- bare RuAl(110), surface Ru atom (bonded to 6 Al and 4 Ru, and to Ti of the adsorbate; level with the adsorbate-free surface's top heavy atom) beside reacted TiBr4 (split into Br3Ti (on Al and Ru) and Br (on Ru)), coverage 1.00 per nm²: r2SCAN on r2SCAN+rVV10 geometries (remark: other products may be lower) Bader charge on Ru in the ground state -1.92 e, Bader charge of Ru with the core hole (hole charge included) -1.83 e
- BN [F-43m], interstitial O, charge +1, 1 unpaired electron, no free-carrier scattering: r2SCAN + T-matrix and Boltzmann transport (remark: this method missed its lab check on dopants that give free carriers; the defect's scattering is probably a little low; leaves out scattering by the defect's spin or reorientation) defect concentration at which κ_latt(300 K) is 10% below its defect-free value 7.4e+18 cm⁻³, defect concentration at which κ_latt(300 K) is 50% below its defect-free value 1.3e+20 cm⁻³
- gaseous IrH(PF3)2⁺, doublet, cation of: hydridobis(trifluorophosphine)iridium: ωB97X-D3(BJ) internuclear separation R(Ir–H) 1.535 Å, Ir–P distance (center to ligand) 2.289 Å, H–Ir–P valence angle 85 degrees, P–Ir–P valence angle 171 degrees
- gas-phase reaction SnF4(C2H4) → SnF4 + C2H4: a collision-limit estimate on ωB97M(2)//PBE0-D3(BJ) (remark: not checked against measurements; a ligand is only loosely held; at the collision or kT/h limit) upper-limit estimate of log10(k∞ / s⁻¹) at T = 300 °C 13.1
- SiO2(101) (α-cristobalite, single SiOH: 4.9 nm⁻²), C atom (in C9H27N3Sn; bonded to H, 2 C and Sn) of reacted Sn(iPr)(NMe2)3 (turned into C9H27N3Sn (with H2 from the slab, on O)), θ = 0.61 nm⁻²: r2SCAN+rVV10 (remark: other products may be lower) interatomic distance between bonded C and H atoms 1.09 Å, minimum C–C bond length 1.52 Å, longest C–C bond 1.53 Å, interatomic distance between bonded C and Sn atoms 2.18 Å, z − z(top heavy atom of the adsorbate-free surface) 1.9 Å
- amorphous In-Zn oxide (In:Zn = 1:3), O atom (of a hydroxyl; neighbours Zn at 2.02 Å (which has 4 O), In at 2.23 Å (6 O), In at 2.50 Å (6 O); H at 0.993 Å; 0.99 Å from the defect) at interstitial H (charge +1; as a hydroxyl; nearest metals Zn at 2.1 Å, Zn at 2.4 Å, In at 2.6 Å, In at 2.7 Å and Zn at 2.7 Å): HSE06 ΔSCF on r2SCAN geometries (remark: a learned potential made the glass; includes a lasting rearrangement of the glass; without the cell's charged background, about 0.2 eV higher per unit of positive charge) O 1s core-level shift (CLS) from the mean O binding energy in the pristine film 1.02 eV
- the gas-phase reaction cyclo[C(CH(CH3)2)CH2CH2CH(CH3)CH2CH] → cyclo[C(CH(CH3)2)CHCH2CH(CH3)CHCH] + H2: rev-vdW-DF2//PBE0-D3(BJ) (remark: the same calculation in ωB97M-V missed its lab check on main-group barriers) ΔH‡_298 (single step) 217.9 kJ mol⁻¹
- the reaction cyclo[CH2CH2CH2CH2CH2]* → cyclo[CH2CH2CH2CH2CH]* + H* on Si-terminated MnP-type RhSi(011) (axes b < a < c): harmonic transition-state theory on RPBE//rev-vdW-DF2 (remark: the reactant is unbound in this method, so this means little) log10 of the rate constant of the forward reaction in s⁻¹ at 200 °C 0.5, log10 of the rate constant of the forward reaction in s⁻¹ at 300 °C 2.5, log10 of the rate constant of the forward reaction in s⁻¹ at 400 °C 4.0
- reaction Nb(cyclo[CCHCHCHCH])(Cp)* → Nb(Cp)* + cyclo[CCHCHCHCH]* on Si-terminated NbSi2(10-12): optB88-vdW//rev-vdW-DF2 (remark: the same calculation in rev-vdW-DF2 missed its lab check; the barrier may be far too high, as the path may not begin at the reactant's lowest pose) forward activation barrier from the adsorbed reactant 0.74 eV
- clean W(110) surface, reaction Si2Cl6 → Si2Cl5* + Cl* at a full inhibitor layer of butanethiol (bound by BuSH → C4H9* + S* + ½ H2; 2.7 per nm²), 1.48 nm² periodic slab model: r2SCAN+rVV10 (remark: not checked against measurements; an unconfirmed saddle) ΔETS (vs. separated reactants) 0.42 eV, activation barrier from the adsorbed state 1.08 eV, inhibitor-induced shift in transition-state energy (inhibited minus uninhibited surface, each at its best site) 1.13 eV
- amorphous-phase InGaZnO4, O atom (bonded to 2 In, 1 Ga and 1 Zn; 3.91 Å from the defect) at interstitial H (charge -1; as a hydroxyl; nearest metals Ga at 2.5 Å, In at 2.6 Å, Zn at 2.8 Å, Zn at 2.9 Å and In at 3.1 Å): HSE06 on r2SCAN geometries (remark: such values missed their lab check; a learned potential made the glass; it may ionize in a larger cell; metals trap two of the electrons, and in HSE06 such forms are almost never as stable as charge +1) C_Q (e²qQ/h) of ¹⁷O 2.78 MHz
- amorphous HfO2 (6.7 OH nm⁻²) with co-adsorbed MoOCl3 and Cl from MoOCl4 dissociation, reaction MoOCl3* + H2 → MoHCl3(OH)* (with further changes of bonds), 1.19 nm² periodic slab model: r2SCAN+rVV10 (remark: one patch of a glass that a learned potential made; other bonds change too; the precursor's own reaction is doubtful; the reference surface relaxed to a lower form) Bader charge of the reacting Mo atom at the transition state 2.46 e, Bader charge of the reacting O atom at the transition state -0.88 e
- anatase cell of 8 TiO2 units with 1 Al and 1 Sb occupying Ti positions, most stable configuration found, cell and ions fully relaxed, P-42m symmetry: HSE06 on r2SCAN+rVV10 geometries (remark: not checked against measurements) calculated energy gap 3.73 eV
- a 4-atom Mo cluster on Cu(111), unreacted with the surface: RPBE (remark: the same calculation in r2SCAN+rVV10 missed its lab check) energy of the heaped or upright form less the flat-lying form 0.91 eV
- TiAl2 [I4_1/amd, No. 141], structure optimized with r2SCAN: HSE06 + Boltzmann transport with a constant mean free path (remark: the same calculation in r2SCAN missed its lab check; so anisotropic that a polycrystal's value can lie far from the mean) ordinary Hall coefficient R0 at 295 K in a weak field parallel to a (negative for electron-like carriers) -0.855 ×10⁻¹⁰ m³/C, ordinary Hall coefficient R0 in the low-field limit (T = 295 K, H ∥ c, negative for electrons) -1.57 ×10⁻¹⁰ m³/C, ordinary ⟨RH⟩ (295 K, B → 0, orientation average) -1.09 ×10⁻¹⁰ m³/C
- the gas-phase dissociative ionization e⁻ + MoEtCl4 → MoCl4⁺ + C2H5 + 2 e⁻: r2SCAN-D4//ωB97X-D3(BJ) (remark: not checked against measurements) thermodynamic threshold energy at 0 K 9.49 eV
- B19 MoRh [Pmma, No. 51], (011) surface orientation, in-plane transport direction orthogonal to [100], no grain boundaries, purely diffuse surface scattering: PBEsol + a Boltzmann size-effect model (remark: not checked against measurements; its bulk resistivity comes from a calculation that missed its lab check; the lattice has imaginary phonons at 295 K in one or more functionals) film resistivity ρ at t = 5 nm, T = 295 K 17.9 uOhm cm, film resistivity ρ at t = 10 nm, T = 295 K 14.4 uOhm cm, film resistivity ρ at t = 20 nm, T = 295 K 12.5 uOhm cm
- the sublimation Ni2(C5H5)2(CO)2(s) → Ni2(C5H5)2(CO)2(g), molecular crystal, space group P-1, 4 formula units per primitive cell, an ordered model of a disordered crystal: r2SCAN-D4//rev-vdW-DF2 (remark: the same calculation in rev-vdW-DF2 missed its lab check on differences between like compounds) vibrationless sublimation energy Δ_subE at 0 K 101.8 kJ mol⁻¹, sublimation enthalpy at 298 K, estimated as the static lattice energy magnitude minus 2RT 96.8 kJ mol⁻¹, DFT-D4 dispersion term in the electronic sublimation energy 61.7 kJ mol⁻¹
- bare Ir(111), C atom (in C9H15Pt; bonded to 2 H and C, and to Ir of the surface) of the adsorbed product of the step Pt(MeCp)Me3 → C9H15Pt* + H* (Pt(MeCp)Me3 dissociates at a C-H bond of the ring's methyl), coverage 0.98 per nm²: PBEsol ΔSCF on r2SCAN+rVV10 geometries (remark: not checked against measurements; the product may have lower forms) core-level C 1s binding-energy shift (relative to C bonded to 3 H and C in gaseous Pt(MeCp)Me3, after adding the adsorbate-free surface's work function) -1.29 eV
- dissociation of adsorbed CHCHCCHCH into adsorbed CHCHCCHC and adsorbed H on the Si-terminated (021) surface of C49-TiSi2 (indexed with a < c < b): rev-vdW-DF2 (remark: not checked against measurements) reaction energy with each species adsorbed separately 0.28 eV
- Pb2ZrTiO6 [R3m, No. 160], arsenic interstitial: DD-RSH-CAM (remark: a lower state may be missing; a further charge may be stable; this method missed its lab check) maximum stable charge state 5 e
- 4H-SiC, vacancy–hydrogen complex (Vac_{Si}–H_{i}), 4H polytype, charge -2, spin 1/2, on the quasi-cubic site of Si, about C1 symmetry, nucleus: Si with 4 C at 1.83 to 1.90 Å, 1.83 Å from the atom with the most spin, the lower in isotropic coupling's size of 2 such: PBEsol on HSE06 geometries (remark: the isotropic part lacks core polarization) Si-29 contact hyperfine constant 21.3 MHz, ²⁹Si dipolar hyperfine coupling T (A∥ = a_iso + 2T) 0.47 MHz
- gamma-InSe [R3m, No. 160], antimony at the selenium position, at the 3a Wyckoff position with 3 In nearest neighbours, average distance 2.65 Å: r2SCAN+rVV10 nearest-neighbour Sb–In distance, charge state 0 2.76 Å, off-center displacement of Sb (charge state 0) 0.33 Å, nearest-neighbour Sb–In distance, charge state -1 2.76 Å, off-center displacement of Sb (charge state -1) 0.38 Å
- rutile SnO2 [P42/mnm], interstitial P: HSE06 + a hydrogenic model with r2SCAN's band mass (remark: a lower state may be missing; the host's gap may be too narrow; this method missed its lab check) E(3+/2+) - E_VBM 2.64 eV, E_CBM - E(3+/2+) 0.22 eV, E(2+/+) - E_VBM 2.76 eV, E_CBM - E(2+/+) 0.10 eV, E(+/0) - E_VBM 2.84 eV, E_CBM - E(+/0) 0.03 eV
- bcc Ta(110) / C11b MoSi2(110) junction, bottom-up sequence, lattice matching 7:3 (surface cells), largest strain 1.6%, in-plane rotation of close-packed rows 6° per successive crystal: r2SCAN (remark: this method missed its lab check; an idealized interface) Ta/MoSi2 work of adhesion, Ta lower and MoSi2 upper 4.42 J/m^2
- Al(CH3CH(CH3)O)Cl2 adsorbed on Al-terminated Al3Ti(110): rev-vdW-DF2 (remark: this method missed its lab check on binding energies) harmonic-oscillator adsorption free energy at 10 Pa, 200 °C -1.25 eV, harmonic-oscillator adsorption free energy at 10 Pa, 300 °C -0.96 eV, harmonic-oscillator adsorption free energy at 10 Pa, 400 °C -0.68 eV
- pre-reactive complex of the abstraction MoO2Br2 + SiCl3 → MoO2Br + SiBrCl3 in the gas phase, doublet spin state: ωB97X-D3(BJ) Mo–Br distance (bond broken in the reaction) 2.44 Å, Mo-Br Mayer bond order (bond broken by the reaction) 0.96, Si–Br separation for the bond created by the reaction 3.07 Å, MBO(Si–Br) for the bond formed during the reaction 0.13
- an interstitial N2 molecule in amorphous In-Ga-Zn oxide (In:Ga:Zn = 10:1:1), at a site beside a void where it rests at charge 0 as an N2 molecule, with N bonded to In at 2.64 Å, and N bonded to In at 2.47 Å, Fermi level at the conduction band minimum, against N2 gas: HSE06 (relaxed in HSE06) (remark: a learned potential made the glass; not checked against measurements; without dispersion; one site in one model; includes a lasting rearrangement of the glass) E_f (q = 0) 1.75 eV
- Ga-Zn-O in the amorphous phase (Ga:Zn at. ratio 1:5), O atom (bonded to 2 Ga and 1 Zn; 3.46 Å from the defect) at interstitial H (charge -1; as H on metal; nearest metals Ga at 1.6 Å, Zn at 2.0 Å, Zn at 2.8 Å, Zn at 2.9 Å and Zn at 3.1 Å): r2SCAN (remark: such values missed their lab check; a learned potential made the glass; usually not the lowest form at this charge; includes a lasting rearrangement of the glass) C_Q (e²qQ/h) of ¹⁷O 5.40 MHz, ηQ 0.52
- amorphous Si3N4 film surface with NH2 and NH site densities of 4.3 and 4.3 nm⁻², respectively, reaction [C11H19O2]* + RuO4 → [C11H19O2]O2RuO2* at a full inhibitor layer of 2,2,6,6-tetramethyl-3,5-heptanedione (enol) (bound by Hthd + NH2* → C11H19O2* + NH3; 1.7 per nm²), less one molecule per cell,, surface cell area 1.16 nm², p = 10 Pa: transition-state theory on rev-vdW-DF2//r2SCAN+rVV10 (remark: not checked against measurements; its edge-sharing tetrahedra may be unusually reactive; one patch of a glass that a learned potential made; the reference layer relaxed to a lower form; the slab has a lower form; with estimated vibrations) Arrhenius activation energy at 250 °C, relative to the adsorbed state 0.43 eV, log10 of the rate constant from the adsorbed state in s⁻¹ at 250 °C 7.9, log kb (base 10, backward reaction, s⁻¹) at 250 °C 3.8, log10(r_fwd / s⁻¹) per site at 250 °C, reverse reaction neglected 2.1
- a-In–Ga–Zn–O with cation ratio In:Ga:Zn = 4:1:1, O atom (neighbours In at 2.06 Å (which has 6 O), In at 2.07 Å (5 O), In at 2.18 Å (6 O)), non-defective cell, melt-quench realization 1, spectrum broadened by 1 eV, photon energies calibrated using the experimental ZnO peak: r2SCAN with a full core hole (remark: such values missed their lab check; a learned potential made the glass) O K-edge onset energy (σ = 0.25 Mb) 531.05 eV, E_centroid (O K-edge XAS, 528–548 eV) 538.29 eV, X-ray absorption peak energy Ep (O K edge, 1st of 3 peaks) 533.2 eV, photon energy of O K-edge absorption peak 2 of 3 537.3 eV, O K-edge XAS peak energy E_peak (3rd of 3) 540.3 eV
- gas-phase reaction Ru(MeCp)(dmpd) + H2 → Ru(dmpd)H + MeCpH, dmpd: 2,4-dimethylpentadienyl: PBE0-D3(BJ) (remark: not checked against measurements; the saddle lies below the separated products; oxidative addition wasn't searched) enthalpy of activation at 298 K (one step, relative to separated reactants) 177.4 kJ mol⁻¹, activation entropy ΔS‡ at 298 K and 1 bar, elementary step, referenced to the isolated reactants -119 J/(mol K)